Simulation summary

formula; symmetry; case; method; remark; result
Ba₂CeAs₂H₂; R3̄m, No. 166; (0001) slab; r2SCAN+rVV10; -; surface energy per unit area 0.37 J/m²
CoNiGa₂; Fm3̄m, No. 225; -; DFT-r2SCAN; -; "largest local moment 1.18 μB; Js 0.33 T; magnitude of the spin polarisation P at the Fermi energy 23 %; energy gain of the FM state over the most stable alternative spin configuration 35 meV per magnetic atom"
Th₄C₃O; Pm3̄m, No. 221; -; DFT-PBE; -; computed band-gap energy 0.00 eV
MoS2, doped with 10^20.67 cm⁻³ Nb, grown at 1100 °C with anion share 0.85; -; -; VASP (PBEsol); an upper limit; log10 of the compensating charge density in cm⁻³ 12